{"compound": "MnP-type WP", "space_group": "Pnma", "system": "+4.5% biaxial strain in the (001) plane", "method": "PBEsol", "remark": "without LO-TO splitting", "highest-frequency Γ mode without LO–TO splitting [cm⁻¹]": 407}